Relaxed structures from a DFT study of the etch step (*N)2(*NH)Si(NH2) + HF(g) + HF(g) → (*N)2(*NH)SiF + HF(g) + NH3(g) (HF replacing NH2, with a second HF as the proton's relay) on amorphous Si3N4 with 4.3 NH2 and 4.3 NH per nm²

They can include metastable forms, forms that only their symmetry keeps from distorting, and reference structures, such as a clean host or a free molecule. Many lattices were held, and may come from another functional. Learned potentials proposed many of the starting structures, and made any amorphous part.

A slab (2 F, 30 H, 46 N and 31 Si atoms), relaxed in r2SCAN+rVV10 with the first 39 atoms held:
109
Lattice="10.7284 0 0 0.5929 10.8538 0 0 0 25" pbc="T T F"
H 2.188 4.547 6
H 5.754 2.33 6.18
H 10.494 4.261 6.169
H 3.997 7.335 6.398
H 6.981 8.052 6.418
H 3.483 2.948 6.589
H 6.258 10.457 6.727
H 5.228 4.859 6.786
Si 1.007 4.577 6.898
H 1.956 8.568 7.009
H 10.335 1.802 7.179
N 3.734 6.919 7.282
Si 5.192 1.868 7.478
N 3.711 2.662 7.536
N 8.811 6.255 7.483
H 2.967 10.382 7.474
N 5.474 0.144 7.553
H 8.732 0.884 7.606
H 11.187 8.916 7.608
N 0.959 6.191 7.706
Si 7.428 7.49 7.714
N 8.138 0.096 7.828
Si 4.791 5.75 7.882
Si 2.231 7.385 7.867
N 10.335 8.554 8.019
N 1.193 3.546 8.275
Si 10.277 6.88 8.401
N 3.258 10.443 8.433
Si 10.619 2.415 8.501
N 6.178 6.616 8.522
Si 6.697 0.455 8.707
N 6.376 2.136 8.839
Si 2.889 3.427 8.774
Si 9.291 9.658 8.783
Si 8.696 4.95 8.914
N 7.897 8.588 8.904
N 9.094 3.269 8.985
N 3.942 4.813 9.137
N 2.371 7.853 9.543
Si 2.262 0.796 9.616
N 0.541 1.141 9.566
Si 3.485 9.261 9.63
Si 7.495 3.033 9.828
N 9.803 5.959 9.789
N 7.27 4.741 9.884
N 3.084 2.264 9.995
N 4.98 8.626 10.004
Si 6.639 8.915 10.043
Si 6.425 6.202 10.217
N 7.103 10.531 10.345
N 9.645 10.522 10.315
Si 3.908 5.107 10.816
N 3.424 10.559 10.804
Si 10.527 0.265 10.903
Si 1.954 7.072 11.105
N 7.045 7.586 11.096
N 5.01 6.285 11.25
N 2.282 5.346 11.258
N 7.77 2.465 11.451
Si 10.027 5.741 11.453
Si 8.428 10.33 11.512
Si 3.636 2.455 11.622
N 4.631 3.804 11.623
Si 4.694 7.947 11.621
N 0.962 9.673 11.606
N 11.1 7.051 11.767
N 10.518 4.116 11.851
N 3.028 7.994 12.146
N 4.732 1.272 12.209
N 10.477 1.35 12.275
Si 9.434 2.766 12.288
Si 4.367 10.705 12.262
Si 1.464 4.267 12.406
Si 10.632 8.576 12.429
N 8.953 8.863 12.378
Si 6.434 1.742 12.478
H 4.944 4.152 12.52
N 8.695 6.007 12.498
N 2.213 2.697 12.569
Si 7.913 7.508 12.553
N 5.268 9.284 12.582
Si 2.138 9.37 12.844
N 7.383 0.393 12.893
Si 1.27 1.404 13.247
H 8.634 5.366 13.282
N 2.939 10.831 13.308
H 5.69 9.118 13.49
H 7.806 10.692 13.723
N 8.978 3.149 13.928
N 0.851 8.824 13.877
N 6.21 2.682 13.974
N 1.642 4.982 13.951
N 7.052 7.634 14.045
H 5.291 3.095 14.108
H 1.383 5.946 14.099
H 6.958 3.349 14.171
H 8.668 2.322 14.433
H 9.812 3.459 14.425
H 6.517 6.846 14.384
H 0.936 8.199 14.666
N 0.818 1.864 14.841
H 1.51 4.408 14.773
H 7.538 8.073 14.816
H 6.129 1.724 14.899
H 0.1 1.283 15.261
H 1.631 1.857 15.455
F 5.877 0.901 15.595
H 4.489 1.487 15.795
F 3.71 2.055 15.767

A slab (2 F, 30 H, 46 N and 31 Si atoms), relaxed in r2SCAN+rVV10 with the first 39 atoms held:
109
Lattice="10.7284 0 0 0.5929 10.8538 0 0 0 25" pbc="T T F"
H 2.188 4.547 6
H 5.754 2.33 6.18
H 10.494 4.261 6.169
H 3.997 7.335 6.398
H 6.981 8.052 6.418
H 3.483 2.948 6.589
H 6.258 10.457 6.727
H 5.228 4.859 6.786
Si 1.007 4.577 6.898
H 1.956 8.568 7.009
H 10.335 1.802 7.179
N 3.734 6.919 7.282
Si 5.192 1.868 7.478
N 3.711 2.662 7.536
N 8.811 6.255 7.483
H 2.967 10.382 7.474
N 5.474 0.144 7.553
H 8.732 0.884 7.606
H 11.187 8.916 7.608
N 0.959 6.191 7.706
Si 7.428 7.49 7.714
N 8.138 0.096 7.828
Si 4.791 5.75 7.882
Si 2.231 7.385 7.867
N 10.335 8.554 8.019
N 1.193 3.546 8.275
Si 10.277 6.88 8.401
N 3.258 10.443 8.433
Si 10.619 2.415 8.501
N 6.178 6.616 8.522
Si 6.697 0.455 8.707
N 6.376 2.136 8.839
Si 2.889 3.427 8.774
Si 9.291 9.658 8.783
Si 8.696 4.95 8.914
N 7.897 8.588 8.904
N 9.094 3.269 8.985
N 3.942 4.813 9.137
N 2.371 7.853 9.543
Si 2.264 0.797 9.617
N 0.543 1.14 9.563
Si 3.485 9.262 9.632
Si 7.496 3.033 9.828
N 9.794 5.97 9.784
N 7.271 4.741 9.886
N 3.087 2.265 9.997
N 4.98 8.627 10.005
Si 6.639 8.917 10.043
Si 6.426 6.202 10.216
N 7.108 10.532 10.346
N 9.653 10.518 10.314
Si 3.914 5.1 10.819
N 3.426 10.562 10.808
Si 10.534 0.263 10.905
Si 1.96 7.067 11.11
N 7.04 7.588 11.098
N 2.294 5.338 11.283
N 5.012 6.281 11.251
Si 10.02 5.745 11.44
N 7.774 2.464 11.451
Si 8.437 10.323 11.51
Si 3.638 2.453 11.628
N 4.642 3.796 11.619
Si 4.701 7.946 11.622
N 0.967 9.67 11.613
N 10.504 4.114 11.795
N 11.103 7.041 11.768
N 3.035 7.989 12.149
N 4.735 1.272 12.222
N 10.488 1.358 12.268
Si 9.442 2.76 12.274
Si 4.369 10.704 12.268
Si 1.427 4.24 12.381
Si 10.637 8.569 12.433
N 8.96 8.855 12.373
Si 6.447 1.731 12.487
H 5.005 4.132 12.5
N 8.692 6.005 12.491
N 2.208 2.697 12.57
Si 7.914 7.509 12.552
N 5.271 9.284 12.584
N 7.397 0.383 12.888
Si 2.139 9.362 12.856
Si 1.271 1.383 13.279
H 8.619 5.368 13.274
N 2.945 10.822 13.32
H 5.692 9.119 13.492
H 7.871 10.705 13.74
N 9.055 3.173 13.926
N 0.857 8.799 13.875
N 6.265 2.66 13.988
N 1.328 4.849 14.002
N 7.063 7.628 14.049
H 5.373 3.118 14.146
H 1.176 5.846 14.102
H 7.061 3.275 14.182
H 9.789 3.769 14.308
H 6.555 6.832 14.408
H 8.96 2.365 14.537
H 2.067 4.548 14.625
H 0.926 8.207 14.689
H 7.523 8.115 14.806
N 0.846 1.606 14.914
H 6.163 1.686 14.909
H 0.431 2.483 15.194
H 1.636 1.415 15.522
F 5.896 0.875 15.602
H 4.539 1.525 15.813
F 3.779 2.116 15.781

A slab (2 F, 30 H, 46 N and 31 Si atoms), relaxed in r2SCAN+rVV10 with the first 39 atoms held:
109
Lattice="10.7284 0 0 0.5929 10.8538 0 0 0 25" pbc="T T F"
H 2.188 4.547 6
H 5.754 2.33 6.18
H 10.494 4.261 6.169
H 3.997 7.335 6.398
H 6.981 8.052 6.418
H 3.483 2.948 6.589
H 6.258 10.457 6.727
H 5.228 4.859 6.786
Si 1.007 4.577 6.898
H 1.956 8.568 7.009
H 10.335 1.802 7.179
N 3.734 6.919 7.282
Si 5.192 1.868 7.478
N 3.711 2.662 7.536
N 8.811 6.255 7.483
H 2.967 10.382 7.474
N 5.474 0.144 7.553
H 8.732 0.884 7.606
H 11.187 8.916 7.608
N 0.959 6.191 7.706
Si 7.428 7.49 7.714
N 8.138 0.096 7.828
Si 4.791 5.75 7.882
Si 2.231 7.385 7.867
N 10.335 8.554 8.019
N 1.193 3.546 8.275
Si 10.277 6.88 8.401
N 3.258 10.443 8.433
Si 10.619 2.415 8.501
N 6.178 6.616 8.522
Si 6.697 0.455 8.707
N 6.376 2.136 8.839
Si 2.889 3.427 8.774
Si 9.291 9.658 8.783
Si 8.696 4.95 8.914
N 7.897 8.588 8.904
N 9.094 3.269 8.985
N 3.942 4.813 9.137
N 2.371 7.853 9.543
Si 2.273 0.802 9.619
N 0.55 1.15 9.57
Si 3.481 9.26 9.627
Si 7.492 3.038 9.83
N 9.792 5.965 9.792
N 7.27 4.743 9.886
N 3.09 2.276 10.013
N 4.976 8.629 9.985
Si 6.629 8.919 10.031
Si 6.419 6.202 10.216
N 7.105 10.534 10.335
N 9.652 10.539 10.299
Si 3.917 5.088 10.825
N 3.43 10.561 10.801
Si 10.531 0.271 10.898
Si 1.968 7.06 11.097
N 7.018 7.597 11.099
N 4.998 6.287 11.217
N 2.291 5.334 11.272
N 7.753 2.476 11.465
Si 10.025 5.746 11.457
Si 8.44 10.311 11.486
Si 4.706 7.94 11.608
N 0.975 9.681 11.593
Si 3.633 2.47 11.654
N 4.631 3.814 11.691
N 0.387 7.048 11.748
N 10.507 4.109 11.833
N 3.036 7.989 12.135
N 4.725 1.272 12.232
N 10.468 1.343 12.285
Si 9.428 2.763 12.314
N 8.98 8.857 12.323
Si 4.37 10.693 12.255
Si 1.445 4.271 12.409
Si 10.647 8.571 12.399
Si 6.438 1.698 12.452
N 8.704 6.036 12.51
Si 7.91 7.534 12.54
N 2.197 2.695 12.599
H 4.88 4.212 12.6
N 5.256 9.278 12.578
Si 2.146 9.357 12.831
N 7.355 0.336 12.863
Si 1.267 1.381 13.235
N 2.943 10.822 13.307
H 8.724 5.564 13.407
H 5.829 9.12 13.409
H 7.887 10.639 13.707
N 1.581 5.013 13.946
N 0.853 8.817 13.861
N 6.36 2.593 14.023
N 9.001 2.971 13.984
H 1.506 6.02 13.996
N 7.038 7.752 14.014
H 6.057 3.616 14.055
F 5.835 5.086 14.246
H 6.355 7.01 14.185
H 7.39 2.602 14.314
H 8.795 3.912 14.321
H 9.774 2.624 14.56
H 0.936 8.165 14.628
H 5.782 2.085 14.688
H 1.159 4.573 14.752
H 7.652 7.759 14.823
N 0.784 1.758 14.857
H 6.95 5.191 14.865
H 0.298 0.983 15.301
F 7.895 5.232 15.299
H 1.57 2 15.451

A slab (2 F, 30 H, 46 N and 31 Si atoms), relaxed in r2SCAN+rVV10 with the first 39 atoms held:
109
Lattice="10.7284 0 0 0.5929 10.8538 0 0 0 25" pbc="T T F"
H 2.188 4.547 6
H 5.754 2.33 6.18
H 10.494 4.261 6.169
H 3.997 7.335 6.398
H 6.981 8.052 6.418
H 3.483 2.948 6.589
H 6.258 10.457 6.727
H 5.228 4.859 6.786
Si 1.007 4.577 6.898
H 1.956 8.568 7.009
H 10.335 1.802 7.179
N 3.734 6.919 7.282
Si 5.192 1.868 7.478
N 3.711 2.662 7.536
N 8.811 6.255 7.483
H 2.967 10.382 7.474
N 5.474 0.144 7.553
H 8.732 0.884 7.606
H 11.187 8.916 7.608
N 0.959 6.191 7.706
Si 7.428 7.49 7.714
N 8.138 0.096 7.828
Si 4.791 5.75 7.882
Si 2.231 7.385 7.867
N 10.335 8.554 8.019
N 1.193 3.546 8.275
Si 10.277 6.88 8.401
N 3.258 10.443 8.433
Si 10.619 2.415 8.501
N 6.178 6.616 8.522
Si 6.697 0.455 8.707
N 6.376 2.136 8.839
Si 2.889 3.427 8.774
Si 9.291 9.658 8.783
Si 8.696 4.95 8.914
N 7.897 8.588 8.904
N 9.094 3.269 8.985
N 3.942 4.813 9.137
N 2.371 7.853 9.543
Si 2.26 0.796 9.614
N 0.541 1.143 9.566
Si 3.486 9.26 9.636
Si 7.495 3.037 9.82
N 9.805 5.956 9.788
N 7.268 4.741 9.879
N 3.08 2.268 10
N 4.981 8.637 10.029
Si 6.642 8.911 10.046
Si 6.425 6.205 10.22
N 7.102 10.533 10.343
N 9.644 10.525 10.311
Si 3.906 5.109 10.815
N 3.419 10.564 10.805
Si 10.525 0.262 10.9
Si 1.955 7.078 11.112
N 7.045 7.585 11.094
N 5.007 6.284 11.244
N 2.283 5.349 11.268
N 7.763 2.467 11.442
Si 10.023 5.747 11.455
Si 8.429 10.323 11.51
Si 3.628 2.458 11.627
N 4.624 3.808 11.638
Si 4.711 7.943 11.647
N 0.96 9.673 11.608
N 11.098 7.055 11.771
N 10.516 4.118 11.86
N 4.727 1.275 12.214
N 3.033 7.996 12.154
N 10.471 1.353 12.269
Si 9.427 2.768 12.29
Si 4.365 10.701 12.257
Si 6.439 1.715 12.44
Si 1.46 4.272 12.412
Si 10.619 8.58 12.435
N 8.941 8.856 12.362
H 4.896 4.186 12.536
N 8.68 5.994 12.488
N 2.211 2.696 12.588
Si 7.895 7.499 12.572
N 5.28 9.289 12.607
N 7.389 0.391 12.888
Si 2.133 9.368 12.85
Si 1.256 1.396 13.24
H 8.671 5.375 13.29
N 2.939 10.835 13.312
H 5.525 9.176 13.585
H 7.767 10.669 13.699
N 6.239 2.735 13.94
N 8.951 3.159 13.919
N 0.843 8.833 13.878
H 6.932 3.493 13.978
N 1.644 4.992 13.958
H 5.294 3.076 14.088
H 1.431 5.973 14.072
N 7.047 7.503 14.051
H 9.761 3.51 14.424
H 8.623 2.36 14.462
H 6.981 6.65 14.584
H 0.906 8.245 14.696
H 7.035 8.316 14.657
N 0.762 1.836 14.832
H 6.496 2.081 14.833
H 1.393 4.451 14.775
H 10.697 1.311 15.185
F 6.644 10.092 15.258
H 1.509 1.755 15.515
H 6.433 0.148 15.595
F 6.909 1.302 15.832
